* cotunnite lead chloride in No. 62, (001) face, t_film = 10.0 Å: TASK electron affinity 3.3 eV
* rhombohedral ScZr2Rh4Zn in No. 166: PET-MAD-S 1.6 (machine-learned potential) V/N 16 Å3/atom